At the DFT-PBEsol level, Pb2CdSTe2 (11-20) (space group P-3m1) (13.0 Å thick) (remark: doubtful: the cells may differ in a second way, such as a distortion that only some of them made, so their differences needn't come from the stated change) shows a conduction band minimum below the vacuum level of 4.06 eV. According to rSCAN, a W_{Mo} center in a sheet of copper molybdenum selenide (Cu2MoSe4) (site fraction 1/4) has a conduction band minimum below the vacuum level of 4.37 eV. At the rVV10 level, a 2D sheet of CaO4Cl2 (space group Ccce) (2-layer-thick film) shows a conduction band minimum below the vacuum level of 2.50 eV. At the HSE06+D3(BJ) level, a 2D sheet of Pt3TeS5 (space group Cm) (2-layer-thick film) (remark: doubtful) shows a conduction band minimum below the vacuum level of 4.05 eV. At the r2SCAN+D3(BJ) level, the (10-10) surface of barium titanium vanadium oxide (BaTiV2O8) (space group P-3m1) (4.8 Å thick) shows a conduction band minimum below the vacuum level of 3.86 eV. At the DFT-HSE06 level, the (10-10) surface of calcium copper arsenide (CaCuAs) (space group P-62m) (11.7 Å thick) shows a conduction band minimum below the vacuum level of 2.17 eV. According to DFT-HSE06, CdZn3S2Se2 (010) (space group Cm) (7.9 Å thick) has a conduction band minimum below the vacuum level of 3.56 eV. At the r2SCAN+D3(BJ) level, LiCdPSe4 (100) (space group I-4) (12.4 Å thick) shows a conduction band minimum below the vacuum level of 3.85 eV. At the r2SCAN+rVV10 level, the (010) surface of Ca2NiWO6 (space group P21/c) (11.0 Å film) shows a conduction band minimum below the vacuum level of 3.97 eV. At the MS0 level, the (100) surface of platinum tin sulfide (PtSnS) (space group Pca21) (12.2 Å thick) shows a conduction band minimum below the vacuum level of 4.65 eV. According to rVV10, a 2D sheet of ZrSSe (space group P2/m) (1 monolayer) has a conduction band minimum below the vacuum level of 5.40 eV. According to SCAN, a 2D sheet of Hf2PtSe4Te2 (space group Cm) (2-layer-thick film) (remark: doubtful) has a conduction band minimum below the vacuum level of 4.56 eV. At the PBEsol+D3(BJ) level, InGaPSb (11-20) (space group P3m1) (6.3 Å thick) shows a conduction band minimum below the vacuum level of 4.65 eV. At the HSEsol level, a Te_{Se} center (site 1 of 2) in a sheet of Ge4SSe3 (Te doping level: 8.33%) shows a conduction band minimum below the vacuum level of 3.14 eV. According to DFT-PBEsol, Cs2Ga2As2O (110) (space group C2/m) (11.4 Å thick) has a conduction band minimum below the vacuum level of 1.84 eV. At the r2SCAN+rVV10 level, Cs2Ge3Te5 (010) (space group C2/m) (8.7 Å thick) shows a conduction band minimum below the vacuum level of 4.25 eV.